Simulation summary

With HSE06, we obtain for the complex formed by Cd at the Ga position and Cd at the Ga position in GaN (gallium mononitride) (charge +1, spin 3/2, about C1 symmetry, nucleus: Cd with 4 N at 2.12 to 2.23 Å, part of the defect, 2.17 Å from the atom with the most spin) (remark: the isotropic part lacks core polarization) a cadmium-111 principal hyperfine constant smallest in magnitude of 240 MHz, a cadmium-111 principal hyperfine constant of middle magnitude of 261 MHz and a ¹¹¹Cd principal hyperfine coupling of largest magnitude of 285 MHz.

With r2SCAN-D4/SMD//B3LYP-D4, we obtain for H<sub>3</sub>PO<sub>4</sub>-induced splitting of Hf(OH)<sub>3</sub>-OHf(OH)<sub>3</sub> (HfO<sub>2</sub> model cluster) at its Hf–O bond under aqueous conditions (extra explicit waters: 6, etchant: 1 M, path: new group binds to the metal first) (remark: this method missed its lab check; includes the metal's uptake of water; the metal may hold too few waters; forms with a further bridge, which can be much lower, were left out) a free energy of the pre-reaction complex with respect to the isolated reactants at 25 °C of -137.6 kJ mol⁻¹, a free energy of the Hf–O bond-forming transition state TS1 relative to the isolated reactants at 25 °C of -103.2 kJ mol⁻¹, a ΔG of the intermediate vs. separated reactants (bond intact, new ligand other than H2O on the metal, 25 °C) of -159.8 kJ mol⁻¹ and a ΔG of the product complex vs. separated reactants (25 °C) of -150.6 kJ mol⁻¹.

With r2SCAN, we obtain for the Si vacancy on Si/W-terminated C11b WSi2(110) (ideal cut) (remark: not checked against measurements; this ideal face wouldn't be stable in equilibrium) an attempt frequency ν<sub>0</sub> (Vineyard) across [-110] of 9.4 THz and an imaginary frequency at the top of the migration barrier across [-110], given as a positive number of 1.3 THz.

Calculations on an In atom (bonded to 5 O; 2.84 Å from the defect) at interstitial H (charge +1; as a hydroxyl; nearest metals Zn at 2.5 Å, In at 2.7 Å, In at 2.8 Å, In at 2.8 Å and In at 3.4 Å) in amorphous 10:1:1 indium-gallium-zinc oxide with LAK on r2SCAN geometries (remark: such values missed their lab check, which had only other elements; a learned potential made the glass) yield an indium-115 quadrupolar coupling C_Q of -331 MHz.

With transition-state theory on r2SCAN+rVV10, we obtain for the reaction Si-C + CH3OH → Si-OCH3 + H-C of one molecule with one Si-C bond in SiOCN glass (H atomic fraction 11%, model stoichiometry Si<sub>40</sub>O<sub>40</sub>N<sub>18</sub>C<sub>10</sub>H<sub>14</sub>) (Si–C scission at a site chosen as representative, 1.86 Å bond, target Si bound to 2 O, 1 N and 1 C, leaving-group C to 2 H and 2 Si at 109°, 110° and 112° to the cleaved bond) (remark: not checked against measurements; the glass is a bond-switching model; may be several orders of magnitude too high; no tunnelling or back reaction) a base-10 logarithm of the unimolecular rate constant in s⁻¹ for reaction of the pre-reactive complex at 25 °C of -37.8 and a log10(r/s⁻¹) for the per-bond rate r at 25 °C and an equilibrium gas pressure of 1 bar of -37.8.

With HSE06, we obtain for the complex formed by W at the Hf position and Y at the Hf position in HfZrO<sub>4</sub> (hafnium zirconate) (Pc, #7) (polar orthorhombic phase, Hf and Zr in alternate (001) planes, charge -1, spin 1, about C1 symmetry, nucleus: Zr with 7 O at 2.05 to 2.24 Å, 3.43 Å from the atom with the most spin) (remark: not checked against measurements) a quadrupole interaction constant eQV_zz/h for zirconium-91 of -18.3 MHz and an EFG asymmetry parameter η of 0.88.

Calculations on an ordered monolayer of the carboxylic acid C13H26O2 (R-COOH → RCOO* + ½ H2, R = dodecyl) on bare NiAl(110) (3.46 molecules per nm², 2 per cell) with BEEF-vdW on rev-vdW-DF2 geometries (remark: this kind of calculation missed its lab check; such changes were mostly too negative) yield a work function change upon coating of -1.50 eV.

With r2SCAN, we obtain for In on Si's site near the interface of amorphous SiO<sub>2</sub> on amorphous InGaZnO<sub>4</sub> (model 2) (distance to interface 1 = 0.3 Å, in a-SiO<sub>2</sub>, O coordination number 4) (remark: one site in one model; shallow levels aren't counted) a thermodynamically stable charge state for all Fermi levels in the gap of amorphous InGaZnO<sub>4</sub> of -1 e.

Calculations on Ru(C<sub>3</sub>H<sub>4</sub>N<sub>2</sub>)<sub>2</sub>(H<sub>2</sub>O)<sub>4</sub>²⁺ (aq) (octahedral, singlet, ligand bound by 2 ring N, protonated at ring N ×2; ligand, in any protonation state: imidazole) with ωB97M-V/SMD//B3LYP-D4 with no outer waters yield a HOMO energy level (E<sub>HOMO</sub>) of -7.842 eV, an E<sub>LUMO</sub> (possibly a diffuse state) of 0.523 eV, a solvation free energy (continuum model) of -749.6 kJ mol⁻¹ and a molecular dipole moment referenced to the center of mass of 4.02 D.

Calculations on P on Se's site in orthorhombic Sb2Se3 (Pnma) (on the 4c site with 3 Sb neighbours at a mean 2.87 Å) with HSE06 yield a nearest-neighbour P–Se distance, charge state +1 of 2.31 Å, a distance of the P atom from the lattice site, charge +1 of 0.69 Å, a nearest-neighbour P–Sb distance, charge state -1 of 2.58 Å and a distance of the P atom from the lattice site, charge -1 of 0.05 Å.

Calculations on the complex formed by S at the N position and Ti at the Al position in AlN (aluminium nitride) (charge 0, spin 1, about C3v symmetry, nucleus: Al with 4 N at 1.86 to 1.94 Å, 2.72 Å from the atom with the most spin, mean of 3 alike) with DD-PBE0 on HSE06 geometries (remark: the isotropic part lacks core polarization) yield an a<sub>iso</sub>(²⁷Al) of 1.94 MHz and a ²⁷Al anisotropic hyperfine constant b (A∥ = a + 2b) of 0.65 MHz.

Calculations on an excess W atom in a SiC:H dielectric with 42% H (total charge 0, sample mean over the set of cells) with PBEsol on r2SCAN geometries (remark: not checked against measurements; the glass is a bond-switching model; a lower path may be missing; an electronic state is unsure; a saddle is unconfirmed) yield an energy barrier to migrate 10 Å from the most stable site of 7.10 eV.

Calculations on a Ga atom (bonded to 4 O; 3.68 Å from the defect) at interstitial H (charge -1; as a hydroxyl; nearest metals Ga at 2.7 Å, Ga at 2.7 Å, In at 2.8 Å, In at 2.8 Å and Ga at 3.2 Å) in amorphous indium-gallium oxide (3:1 In:Ga) with r2SCAN (remark: such values missed their lab check; a learned potential made the glass; metals trap two of the electrons, and in HSE06 such forms are almost never as stable as charge +1; includes a lasting rearrangement of the glass) yield a gallium-71 quadrupolar coupling C_Q of 23.8 MHz and an EFG asymmetry parameter η of 0.20.

With HISS, we obtain for oxygen vacancy near the interface of silicon (110) with SiO<sub>2</sub> (0.7 Å into the a-SiO<sub>2</sub> layer from interface 1, bonded to 2 Si, E<sub>F</sub> at E<sub>V</sub>(Si), reference: O<sub>2</sub> molecules) (remark: one site in one model; not checked against measurements) a ΔH<sub>f</sub> (q = 0) of 5.37 eV.

With RPBE//rev-vdW-DF2, we obtain for the reaction CH3CH2CH3* → CH3CHCH3* + H* on Si/Ti-terminated Ti5Si3(0001) (remark: not checked against measurements; the program warned about an electronic state) a reaction energy relative to isolated adsorbed species, without coadsorbate interactions of -1.19 eV.

Calculations on an ordered monolayer of the amine C12H27N (R-NH2 → RNH2*, R = dodecyl) on pristine (110) facet of Ta (packing density 4.35 molecules/nm², 1 per supercell) with rev-vdW-DF2 yield a count of tail torsion angles in the gauche state of 0 per cell, an average number of bonds formed with the substrate of 1 per molecule and a N(molecule)–Ta(surface) bond length of 2.34 Å.